{"compound": "orthorhombic barium lanthanum selenide (Ba2La2Se5)", "space_group": "Cmce", "system": "temp. 300 K", "method": "r²SCAN+rVV10", "50% thermal conductivity accumulation frequency at 100 nm grain size [cm^-1]": 44, "90% thermal conductivity accumulation frequency at 100 nm grain size [cm^-1]": 117}
{"compound": "orthorhombic cesium copper oxide (CsCuO2)", "space_group": "Cmcm", "method": "r2SCAN", "E_form [eV atom⁻¹]": -1.14}
{"compound": "orthorhombic CaFS", "space_group": "Cmce", "system": "temp. 300 K", "method": "r2SCAN", "cubic force at classical thermal amplitudes (% of harmonic)": 20, "4ph percentage of the scattering rate of heat-carrying modes": 10, "percent of lattice heat conduction due to interband phonon tunneling": 12}
{"compound": "monoclinic magnesium vanadium oxide (MgV3O9)", "space_group": "C2/c", "method": "r2SCAN", "computed minimum direct band gap [eV]": 0.16}
{"compound": "cubic magnesium sulfide (MgS2)", "space_group": "Pa-3", "method": "r2SCAN", "mean atomic volume [Å3/atom]": 19.0}
{"compound": "tetragonal CoSn2 intermetallic", "space_group": "I4/mcm", "method": "r2SCAN", "abs(m_spin) on Co (SOC) [μ_B]": 0.59}
{"compound": "orthorhombic O3SiSr", "space_group": "P212121", "method": "HSE06", "ε_inf": 2.67, "refractive index n": 1.64, "n_max − n_min": 0.009, "below-bandgap Fresnel reflectance": 0.058, "high-frequency polarizability α_∞ [Å³ per formula unit]": 6.08, "measured": "O3SiSr (monoclinic): refractive index = 1.637 (at 589 nm, larger of two listed indices)"}
{"compound": "trigonal AlAsSeSi", "space_group": "P3m1", "method": "r²SCAN+rVV10", "rms vibrational amplitude of aluminum along a single axis at T = 0 K [Å]": 0.053, "rms vibrational amplitude of silicon along a single axis at T = 0 K [Å]": 0.051, "rms vibrational amplitude of arsenic along a single axis at T = 0 K [Å]": 0.044, "rms vibrational amplitude of selenium along a single axis at T = 0 K [Å]": 0.044}
{"compound": "monoclinic strontium rhodium fluoride (Sr2RhF7)", "space_group": "P21/c", "method": "r2SCAN", "position of the strongest infrared absorption band [cm^-1]": 496, "maximum IR mode intensity [km/mol]": 371, "ΣI_IR [km/mol]": 2182, "maximum polar-mode LO frequency ω_LO [cm^-1]": 574}
{"compound": "Sm(SeO3)Cl", "space_group": "Pnma", "system": "at 300 K", "method": "r2SCAN", "lattice thermal conductivity κ_L of an individual 100 nm crystallite along the a axis [W/m·K]": 0.75, "intragrain lattice thermal conductivity along b for a grain size of 100 nm [W/m·K]": 2.2, "lattice thermal conductivity κ_L of an individual 100 nm crystallite along the c axis [W/m·K]": 1.3}
{"compound": "MnP2O7", "space_group": "P21", "method": "r²SCAN+U", "phonon cut-off frequency ν_max [cm^-1]": 1238, "highest Γ-point LO phonon wavenumber [cm^-1]": 1238, "average phonon wavenumber [cm^-1]": 535, "Debye temperature from the first moment of the phonon density of states [K]": 1027, "largest gap in the phonon spectrum [cm^-1]": 137, "vibrational energy at 0 K [meV per atom]": 99.6}
{"compound": "Y2MoO6", "space_group": "P42/mnm", "method": "HSE06", "ε_inf": 4.52, "refractive index n": 2.13, "n_max − n_min": 0.072, "below-bandgap Fresnel reflectance": 0.130, "high-frequency polarizability α_∞ [Å³ per formula unit]": 15.6}
{"compound": "monoclinic As2GaLiO7", "space_group": "C2", "system": "conduction electrons", "method": "r²SCAN + SOC", "Seebeck coefficient at 300 K and a carrier concentration of 1e+18 cm⁻³ [μV K⁻¹]": -373, "Seebeck coefficient at 300 K and a carrier concentration of 1e+19 cm⁻³ [μV K⁻¹]": -185, "Seebeck coefficient at 300 K and a carrier concentration of 1e+20 cm⁻³ [μV K⁻¹]": -55}
{"compound": "monoclinic Ba2Se2SiTe2", "space_group": "P21/m", "method": "r²SCAN and r²SCAN+rVV10", "maximum polar-mode LO frequency ω_LO [cm^-1]": 421}
{"compound": "orthorhombic LiSrBi intermetallic", "space_group": "Pnma", "system": "temp. 300 K", "method": "r²SCAN+rVV10", "lattice thermal conductivity κ_L of an individual 100 nm crystallite along the a axis [W/m·K]": 2.0, "intragrain lattice thermal conductivity along b for a grain size of 100 nm [W/m·K]": 2.4, "lattice thermal conductivity κ_L of an individual 100 nm crystallite along the c axis [W/m·K]": 1.5}
{"compound": "monoclinic C2DyKO6", "space_group": "C2/c", "method": "r2SCAN", "electron Fröhlich coupling constant": 4.82, "polaron binding energy E_pol (electron) [meV]": 263, "electron polaron mass [mₑ]": 4.8, "hole Fröhlich parameter α_h": 8.38, "average LO phonon energy [meV]": 52}
{"compound": "monoclinic strontium yttrium aluminum oxide (Sr6Y2Al4O15)", "space_group": "C2", "system": "p-type conduction", "method": "HSE06 + SOC", "remark": "The holes are so heavy that they may hop rather than move in bands, which the calculation assumes", "Seebeck coefficient at 300 K and a carrier concentration of 1e+18 cm⁻³ [μV K⁻¹]": 690, "Seebeck coefficient at 300 K and a carrier concentration of 1e+19 cm⁻³ [μV K⁻¹]": 492, "Seebeck coefficient at 300 K and a carrier concentration of 1e+20 cm⁻³ [μV K⁻¹]": 298, "Seebeck coefficient at 300 K and a carrier concentration of 1e+21 cm⁻³ [μV K⁻¹]": 129}
{"compound": "chalcopyrite CdGeAs2", "space_group": "I-42d", "method": "r²SCAN + SOC", "remark": "The undoped crystal's own electrons and holes change the coefficient by 10 μV/K or more up to 10¹⁹ per cm³ at 600 K and up to 10¹⁹ at 900 K, and the second set's often at heavier doping and lower temperature too. Those values, of which some even have their sign reversed, hang on the gap, and on giving electrons and holes the same relaxation time. r2SCAN usually makes a gap too narrow. HSE06 gives these bands a gap of 0.52 eV", "undoped conductivity σ divided by scattering time τ at 300 K [×10¹⁸ per Ω m s]": 0.044, "undoped conductivity σ divided by scattering time τ at 600 K [×10¹⁸ per Ω m s]": 0.41, "undoped conductivity σ divided by scattering time τ at 900 K [×10¹⁸ per Ω m s]": 1.1}
{"compound": "tetragonal strontium calcium fluoride (SrCa2F6)", "space_group": "I4/mmm", "system": "p-type conduction", "method": "r²SCAN + SOC", "maximum PF/τ at 300 K [×10¹⁰ W/(m K² s)]": 34, "maximum PF/τ at 600 K [×10¹⁰ W/(m K² s)]": 50, "maximum PF/τ at 900 K [×10¹⁰ W/(m K² s)]": 54}
{"compound": "monoclinic lutetium bismuth oxide (LuBiO4)", "space_group": "P2/c", "system": "p-type conduction", "method": "r²SCAN + SOC", "remark": "The undoped crystal's own electrons and holes change the coefficient by 10 μV/K or more up to 10¹⁹ per cm³ at 900 K, and the second set's often at heavier doping and lower temperature too. Those values, of which some even have their sign reversed, hang on the gap, and on giving electrons and holes the same relaxation time. r2SCAN usually makes a gap too narrow. HSE06 gives these bands a gap of 2.06 eV", "Seebeck coefficient at 600 K and a carrier concentration of 1e+18 cm⁻³ [μV K⁻¹]": 796, "Seebeck coefficient at 600 K and a carrier concentration of 1e+19 cm⁻³ [μV K⁻¹]": 602, "Seebeck coefficient at 600 K and a carrier concentration of 1e+20 cm⁻³ [μV K⁻¹]": 405, "Seebeck coefficient at 600 K and a carrier concentration of 1e+21 cm⁻³ [μV K⁻¹]": 215}
{"compound": "orthorhombic barium zinc sulfide (Ba2ZnS3)", "space_group": "Pnma", "system": "temp. 600 K", "method": "r²SCAN+rVV10", "frequency at which the normalised accumulated lattice thermal conductivity reaches 50% [cm^-1]": 37, "frequency at which the normalised accumulated lattice thermal conductivity reaches 90% [cm^-1]": 88}
{"compound": "P2Se", "space_group": "P21/m", "system": "at 600 K", "method": "r²SCAN+rVV10", "median phonon group velocity (heat-carrying modes, minimum-κ direction) [km/s]": 1.5, "κ-weighted median phonon lifetime for transport along the least conductive direction [ps]": 28}
{"compound": "monoclinic tantalum selenide (Ta2Se3)", "space_group": "P21/m", "method": "r2SCAN", "mean atomic volume [Å3/atom]": 20.4}
{"compound": "Al6C3N2", "space_group": "R-3m", "method": "r2SCAN", "per cent change in a-axis length for a unit-cell volume change of 1 per cent": 0.34, "relative change in cell parameter c (%) for a relative volume change of 1%": 0.32}
{"compound": "trigonal Cr2SSe3", "space_group": "P3m1", "system": "temp. 600 K", "method": "r²SCAN+rVV10", "lattice thermal conductivity κ_L in the a direction [W/m·K]": 19, "lattice thermal conductivity along the b axis [W/m·K]": 19, "κ_L along c [W/m·K]": 0.71}
{"compound": "La2SiO5", "space_group": "C2/c", "method": "r2SCAN", "remark": "without LO-TO splitting", "highest phonon wavenumber at q = 0 (without LO–TO splitting) [cm^-1]": 959}
{"compound": "orthorhombic magnesium cadmium sulfide (MgCd2S3)", "space_group": "Cmc21", "system": "p-type conduction", "method": "HSE06 + SOC", "Seebeck coefficient at 900 K and a carrier concentration of 1e+18 cm⁻³ [μV K⁻¹]": 761, "Seebeck coefficient at 900 K and a carrier concentration of 1e+19 cm⁻³ [μV K⁻¹]": 563, "Seebeck coefficient at 900 K and a carrier concentration of 1e+20 cm⁻³ [μV K⁻¹]": 366, "Seebeck coefficient at 900 K and a carrier concentration of 1e+21 cm⁻³ [μV K⁻¹]": 179}
{"compound": "monoclinic B2Ba2ClO6Y", "space_group": "P21/m", "method": "r2SCAN", "position of the strongest infrared absorption band [cm^-1]": 1183, "maximum IR mode intensity [km/mol]": 1940, "ΣI_IR [km/mol]": 8826, "maximum polar-mode LO frequency ω_LO [cm^-1]": 1401}
{"compound": "tetragonal indium aluminum arsenide (In2AlAs3)", "space_group": "I-4m2", "system": "temp. 600 K", "method": "r²SCAN+rVV10", "lattice thermal conductivity κ_L of an individual 100 nm crystallite along the a axis [W/m·K]": 4.3, "intragrain lattice thermal conductivity along b for a grain size of 100 nm [W/m·K]": 4.3, "lattice thermal conductivity κ_L of an individual 100 nm crystallite along the c axis [W/m·K]": 2.4}
{"compound": "triclinic CrGe2La6S14", "space_group": "P1", "system": "temp. 300 K", "method": "r2SCAN", "frequency at which the normalised accumulated lattice thermal conductivity reaches 50% [cm^-1]": 35, "frequency at which the normalised accumulated lattice thermal conductivity reaches 90% [cm^-1]": 67}
{"compound": "FeNi5", "space_group": "Cmmm", "method": "r2SCAN", "first moment of the normalized iron partial phonon density of states [cm^-1]": 217, "first moment of the normalized nickel partial phonon density of states [cm^-1]": 211}
{"compound": "tetragonal Al4Ba3F4O16Sr9", "space_group": "P422", "method": "r2SCAN", "maximum polar-mode LO frequency ω_LO [cm^-1]": 808}